Calculated properties

According to r2SCAN+rVV10, Y-doped wurtzite Al0.67Sc0.33N with Y on 12.5% of cation sites (0 GPa, Al26Sc16Y6N48 quasirandom supercell, single configuration, one polar domain) has a clamped-ion e33 of -0.48 C/m2, an ionic contribution to the piezoelectric coefficient e33 of 3.30 C/m2 and a clamped-ion elastic constant C33 of 337 GPa.

At the r2SCAN+rVV10 with HSE06 band edges level, interstitial Ru in zinc-blende InSb (F-43m) (remark: a lower state may be missing; a further charge may be stable; this method missed its lab check) shows a lowest thermodynamically stable charge state of 0.00 e.

According to optB88-vdW on rev-vdW-DF2 geometries, an ordered monolayer of the phosphonic acid C2H7O3P (R-PO(OH)2 → RPO3H* + ½ H2, R = ethyl) on pristine (100) facet of Cu (remark: this kind of calculation missed its lab check; at one density or more, a proton has passed between the heads, so the equation gives their average form) has a SAM packing density with the lowest energy per adsorbate (3.94 vs 4.51 vs 5.26) of 5.26 molecules/nm².

At the CCSD(T)//PBE0-D3(BJ) level, the gas-phase reaction SnEt4 + HF → SnEt3F + C2H6 (remark: not checked against measurements) shows a reaction enthalpy change, ΔH_rxn (298 K) of -95.1 kJ mol⁻¹.

According to HSE06 ΔSCF on r2SCAN+rVV10 geometries, a C atom (in C5H5N; bonded to H and 2 C; one of 3 alike) of reacted pyridine (inserted into a surface Si-Si bond) on fluorine-passivated Si(100)-2×1 surface with a single F on every dimer atom (adsorbate coverage of 0.85 per nm²) (remark: not checked against measurements; other products may be lower) has a core-level C 1s binding-energy shift (relative to C bonded to H and 2 C in gaseous pyridine, 1.39 and 1.39 Å from its heavy neighbours) of -0.86 eV.

According to a mean-field microkinetic model on RPBE//rev-vdW-DF2 (worse than guessing on published processes), thermal atomic layer deposition of RhAl from RhH(PF3)4 followed by Al(C2H5)3 on the mixed Al/Rh-terminated RhAl(110) surface (doses: 10 Pa for 2 s then 100 Pa for 10 s, with 5 s purges) (remark: this model missed its lab check; growth from the precursor alone may be false; saturation is unsure, as dense layers rebuild the surface; no growth of RhAl, with solid C favoured; that may be false, as this functional puts deposition too far uphill) has a net Al loading per cycle at T = 300 °C of 0.00 atoms/nm² and a net Rh loading per cycle at T = 300 °C of 0.00 atoms/nm².

According to r²SCAN, Al on Ni's site paired with one Ni vacancy in NiAl3 (Pnma) (remark: this method missed its lab check on diffusion in compounds; a lower path may exist) has a migration barrier along the a axis of 2.99 eV, a sum of defect formation energy and migration barrier along a, stoichiometric crystal at 300 °C of 5.68 eV, a migration energy Em (∥ b) of 2.30 eV, an activation energy Q for diffusion ∥ b, defect formation energy plus migration barrier, stoichiometric compound at 300 °C of 4.99 eV, a c-axis migration barrier of 2.99 eV and a defect formation energy plus migration barrier along the c axis, stoichiometric crystal at 300 °C of 5.68 eV.

At the scalar-relativistic MP2 level, a free pair of neutral silicon and antimony atoms (energies in the center-of-mass system, collision at zero impact parameter, lowest state found) (remark: not checked against measurements) shows a minimum approach distance at an energy of 1 eV of 1.810 Å, a minimum approach distance at an energy of 3 eV of 1.727 Å, a minimum approach distance at an energy of 10 eV of 1.563 Å, a minimum approach distance at an energy of 30 eV of 1.330 Å, a minimum approach distance at an energy of 100 eV of 1.035 Å and a minimum approach distance at an energy of 300 eV of 0.796 Å.

At the transition-state theory with Eckart tunneling on PW6B95-D3(BJ)//ωB97X-D3(BJ) level, the gas-phase formation of Ta(SiH3)F4 and SiH3F from TaF5 and Si2H6 by silylation (remark: not checked against measurements) shows a log₁₀ of the second-order rate constant (cm³ molecule⁻¹ s⁻¹) in the infinite-pressure limit at 100 °C of -27.8, a log₁₀ of the second-order rate constant (cm³ molecule⁻¹ s⁻¹) in the infinite-pressure limit at 200 °C of -25.0, a log₁₀ of the second-order rate constant (cm³ molecule⁻¹ s⁻¹) in the infinite-pressure limit at 300 °C of -23.1 and a log₁₀ of the second-order rate constant (cm³ molecule⁻¹ s⁻¹) in the infinite-pressure limit at 400 °C of -21.8.

According to r²SCAN, monoclinic (P21/c) HfO2 with Y on 18.8% of the cation sites and compensating vacancies on 4.69% of the O sites (stress-free, one quasi-random Hf26Y6O61 cell) has a direction-averaged clamped-strain static permittivity of 17.0, a smallest principal component of the clamped static dielectric tensor of 15.1, an intermediate principal low-frequency dielectric constant at constant strain, ionic plus electronic of 17.5 and a highest principal static relative permittivity at constant strain of 18.4.

According to r2SCAN-D4//ωB97X-D3(BJ), the gas-phase abstraction Al(CH3)3 + H → Al(CH2)(CH3)2 + H2 (remark: the same calculation in ωB97M-V missed its lab check on activation energies) has an enthalpy of activation at 298 K (doublet pathway, from separated reactants) of -0.6 kJ mol⁻¹.

At the r2SCAN + spin-orbit coupling level, CuLaSi (P6_3/mmc) (r2SCAN-relaxed structure) shows a Sharvin conductance per unit area through the (0001) plane of 0.113 ×10¹⁵ S/m², a Sharvin conductance per unit area through the (10-10) plane of 0.217 ×10¹⁵ S/m², a Sharvin conductance per unit area through the (11-20) plane of 0.218 ×10¹⁵ S/m² and a Sharvin conductance per unit area through the (10-11) plane of 0.208 ×10¹⁵ S/m².

At the scalar-relativistic CCSD(T) level, an isolated pair of neutral Br and Sb atoms (lowest electronic state found, head-on collision, by centre-of-mass energy) (remark: not checked against measurements) shows a minimum approach distance at an energy of 1 eV of 1.973 Å, a minimum approach distance at an energy of 3 eV of 1.887 Å, a minimum approach distance at an energy of 10 eV of 1.711 Å, a minimum approach distance at an energy of 30 eV of 1.481 Å, a minimum approach distance at an energy of 100 eV of 1.183 Å and a minimum approach distance at an energy of 300 eV of 0.925 Å.

At the r²SCAN level, the complex formed by a C atom occupying an O lattice site and a Zn atom occupying an In lattice site in bixbyite indium oxide (charge +3, C1 symmetry, local vibrational mode: the 2nd highest of 3) shows a fractional contribution of the defect's carbon atom to the kinetic energy of the mode of 0.57, a normalized kinetic energy distribution (KED) weight in the mode for a neighboring O atom 1.29 Å away from the defect's C of 0.32, a normalized kinetic energy distribution (KED) weight in the mode for a neighboring O atom 1.28 Å away from the defect's C of 0.11 and an angle between ⟨100⟩ and the displacement of the defect C atom of 22 degrees.

At the HISS level, the F interstitial in IGZO (InGaZnO4) (P2/m) (no cation disorder, net spin moment 2 μB in charge state +1 and 1 μB in charge state 0, charge state 0 being a metastable configuration) (remark: the same atoms are lower as another defect; such values missed their lab check) shows an Eem for electron capture at q = +1 (vertical, if radiative) of 1.63 eV and a vertical excitation energy from the VBM to the defect level, initial charge state +1 of 2.42 eV.

At the rev-vdW-DF2 level, Ti(CH3)Cl adsorbed on the Al-terminated (110) surface of γ-TiAl shows a shortest Ti-Ti bond length at the adsorbate/surface interface of 2.59 Å, a minimum adsorbate–surface Ti–Al distance of 2.69 Å, a minimum adsorbate–surface C–Al distance of 2.22 Å, a minimum adsorbate–surface Cl–Al distance of 2.51 Å, an internal Ti-C bond length of the adsorbate of 2.15 Å and a length of the longest C-H bond within the adsorbed species of 1.12 Å.

At the RPBE + dilute-defect thermodynamics level, interstitial Si in Ru2Si (Pnma) (remark: not checked against measurements; a host atom left its site as it relaxed; may depend on the cell's size) shows an effective energy of formation of the defect at low temperature, stoichiometric crystal of 2.91 eV.

According to ωB97M-V//ωB97X-D3(BJ), the dissociative (e,2e) ionization of gas-phase Sc(NH2)2 to NH2⁺ and neutral Sc(NH2) (remark: not checked against measurements) has a thermochemical threshold Eth(0 K) of 14.90 eV.

At the ωB97X-D3(BJ) level, AlH(CH3)2 + HCOOH → AlH(HCOO)(CH3) + CH4 (gas-phase protonolysis) shows a S(products) − S(reactants) at 298 K and 1 bar of -48.1 J/(mol K) and a vibrational zero-point term in ΔrH of 3.2 kJ mol⁻¹.

At the rev-vdW-DF2//r2SCAN+rVV10 level, AlMe3 adsorbed on amorphous Ta2O5 with 4.7 OH per nm² (associative (non-dissociative) adsorption at 0.79 nm⁻²) (remark: not checked against measurements; one small patch, and a learned potential made the glass; counts from the monomer, though the vapour can be largely dimers; the surface is metastable, as it has a lower form) shows an energy of adsorption, negative when adsorption is favorable of -1.56 eV.

At the DD-PBE0 level, O_i in a-In-Ga-O (In:Ga = 3:1) (peroxide configuration when the defect charge is 0, one O coordinated to In at 2.09 and 2.23 Å, the other to In at 2.20 and 2.22 Å, Fermi energy at the conduction band edge, relative to ½O2) (remark: a learned potential made the glass; not checked against measurements, and a related check on crystals missed; a single hole may be bound too weakly; one site in one model) shows a formation energy in charge state -1 of 0.55 eV.

At the ωB97M-V/C-PCM//B3LYP-D4 with no outer waters level, [Ru(H2O)6]³⁺(aq) + C4H4O6²⁻(aq) ⇌ [Ru(C4H4O6)(H2O)4]⁺(aq) + 2 H2O (ligand, in any protonation state: L-tartrate) (remark: the same calculation in ωB97M-V/SMD missed its lab check) shows a log stability constant (log₁₀ K) at 25 °C of 38.8.

According to r2SCAN+rVV10, the band of the Si-N stretch of NH2 bonded to Si (mixed with the motion of the slab's own bonds; bend of NH bonded to two Si; one mode per cell) at the reacting site after the step N-HfCl3* + NH3 → N-HfCl2(NH2)* + HCl (earlier: HfCl4 binds at N-H and loses Cl as HCl) on β-Si3N4(0001) with 6.0 NH2 and 6.0 NH per nm² (1.5 nm² cell) (remark: such values missed their lab check in r2SCAN+rVV10; the product may have lower forms) has a vibrational frequency in the harmonic approximation of 805 cm-1.

According to r2SCAN+rVV10 on r2SCAN geometries, cleavage through a sheet of Sb on Al sites in the (111) plane of aluminum (Al) (Fm-3m) (1 Sb per 4 primitive in-plane unit cells (planar density 3.63 × 10¹⁴ cm⁻²), electrically neutral cell, fracture plane between layers initially 2.30 Å apart) (remark: not checked against measurements) has a change in rigid work of separation per Sb atom relative to the pure crystal of -0.86 eV, a critical stress σc for rigid cleavage, estimated at the r²SCAN peak-stress opening of 9.79 GPa and a relative change in maximum cleavage stress with respect to the pristine crystal, estimated at the separation where the r²SCAN traction peaks of -30.1 %.

According to HSE06, an O vacancy with added N near the interface of SiO2 on Si3N4 (0.2 Å into the a-Si3N4 from interface 1) (remark: one site in one model; the defect moves or rebonds away from this site; not checked against measurements) has a binding energy with respect to atomic N (positive = exothermic binding), q = +1 → +1 of 5.52 eV.

According to r²SCAN, Hf2Ni2Sn (P42/mnm) (r2SCAN structure) has a ρ₀λ product along a (constant mean free path approximation) of 34.6 ×10⁻¹⁶ Ω m², a ρ₀λ product along c (constant mean free path approximation) of 19.4 ×10⁻¹⁶ Ω m² and a ρλ product (constant mean free path, from the direction-averaged conductivity) of 27.4 ×10⁻¹⁶ Ω m².

At the optB88-vdW//rev-vdW-DF2 level, the elementary step Al(CH3)Br* + * → AlBr* + CH3* on Mo(110) (remark: the same calculation in rev-vdW-DF2 missed its lab check; a bond is so stretched that an adsorbate may be little more than its pieces; the barrier may be far too high, as the path may not begin at the reactant's lowest pose; no saddle, as the path falls straight to the products) shows an energy barrier of the proposed pathway from the adsorbed reactant of 0.86 eV.

According to rev-vdW-DF2//r2SCAN+rVV10, the reaction SiHCl(g) + H* → SiH2Cl* (insertion in a surface bond) at a surface Si atom at a step's edge on H-covered 4H-SiC(000-1) with bilayer steps (2.62 nm² cell) (remark: not checked against measurements) has an activation energy from the adsorbed state of 0.48 eV, a saddle-point energy relative to the separated reactants of -0.35 eV and a ΔE‡_rev of 1.57 eV.

At the RPBE on rescaled PBEsol geometries level, the A step (close-packed, with a square microfacet) on the (111) surface of CoSi2 (fluorite structure, unreconstructed, terrace ending in a whole Si-Co-Si layer, one layer high, from the vicinal (113) surface with terraces 5.4 Å wide, second lowest-energy edge termination in PBEsol at midway chemical potentials, whose least coordinated atom is Si with 5 neighbours, stoichiometric) (remark: such dipoles came out smaller than the few measured ones) shows a dipole moment per step-edge period μ_step (positive for a work function decrease) of 0.139 D.

At the RPBE//rev-vdW-DF2 level, adsorbed NH on the (10-15) surface of ruthenium (simulation cell of 1.35 nm² in the surface plane) (remark: at best metastable in rev-vdW-DF2) shows an E_form per adsorbate (mean, 15.5 nm⁻², reference states NH3(g), H2(g)) of 0.75 eV.

At the ωB97X-D3(BJ) level, gaseous TiCl3(NHtBu)⁻ (doublet, anion of: (tert-butylamido)trichlorotitanium) shows a Hirshfeld charge q(Ti) of 0.29 e, a Hirshfeld net atomic charge on each chlorine of -0.34 e, a Hirshfeld charge on the tert-butylamido ligand of -0.26 e, a Hirshfeld ρs(Ti) of 0.90, a Hirshfeld spin population per Cl atom of 0.02 and a Hirshfeld spin population on the tert-butylamido ligand of 0.03.

According to RPBE//rev-vdW-DF2, Si3H8 adsorbed on Si-terminated ZrSi2(021) (axes c < a < b) (remark: the same calculation in rev-vdW-DF2 missed its lab check; a pose with a barely broken bond is lower; some starts fell apart, so it may be short-lived) has an Ead (negative = bound) of 0.35 eV and an energy of formation from SiH4(g) and H2(g) of 0.55 eV.